First-principles data

r2SCAN run on MgZnO2(Pmc21):Sn_Mg 6.25%, 1.3×10²¹ cm⁻³, ordered alloy, periodic array of neutral dopants, at the undoped r2SCAN lattice, site symmetry m (remark: not checked against measurements) finished: mean nearest-neighbor distance of Sn = 2.268 Å, shortest nearest-neighbor distance of Sn = 2.120 Å, longest nearest-neighbor distance of Sn = 2.702 Å, displacement of Sn from the lattice site = 0.14 Å, mean nearest-neighbor distance of the replaced atom in the undoped host = 1.964 Å
r²SCAN + harmonic transition-state theory run on Ni2Si in Pnma, P migration by the interstitial mechanism, at rest P takes a site of Si and pushes that atom out, in the slowest direction, along [100] (remark: not checked against measurements; the lowest interstitial has a host atom off its site, which may take a high barrier to reach; in the undisturbed crystal it would dissolve less, bind to vacancies more strongly and perhaps move faster; the small cell strains the saddle, raising its energy; most of the impurity would be trapped at vacancies, so a measured diffusivity would be lower; reaching this path from the most stable site may cost more) finished: log10 of the diffusivity in m²/s (100 °C) = -20.1, log10 of the diffusivity in m²/s (400 °C) = -14.1, log10 of the diffusivity in m²/s (800 °C) = -11.4, activation energy of diffusion (Arrhenius slope at 400 °C) = 0.99 eV, log10 of the diffusion prefactor D0 in m²/s (400 °C) = -6.7
r²SCAN on r²SCAN+rVV10 geometries run on bare Ta(110), Si atom (in SiH3; bonded to 3 H, and to 3 Ta of the surface) of the adsorbed product of the step SiH4 → SiH3* + H*, coverage 0.81 per nm² (remark: the product may have lower forms) finished: Bader charge of Si (ground state) = 1.08 e, Bader charge of Si (with the core hole, counting its charge) = 0.15 e, adsorbate's gain of Bader electrons with the core hole (which overstates the charge transfer) = 1.02
transition-state theory on r²SCAN+rVV10 with rev-vdW-DF2's prefactor run on a single Sb adatom on bare tetragonal W2N(001), of the β-Mo2N type (remark: this method missed its lab check on barriers; the slab's magnetism may be an artefact; the surface is metastable, as it has a lower form) finished: rate per path of hopping in the easiest direction (25 °C) = 4.3e-19 s⁻¹, rate per path of hopping in the easiest direction (100 °C) = 7.2e-13 s⁻¹, rate per path of hopping in the easiest direction (250 °C) = 9.1e-06 s⁻¹, rate per path of hopping in the easiest direction (400 °C) = 0.079 s⁻¹